We ran AM05 on Sc4As2PSe in P4/mmm (remark: doubtful: it includes the strain energy of another functional's geometry) and found that its Sc4As3Se–Sc4P3Se mixing energy (Pm-3m endmembers as reference) is 6.512 meV per atom.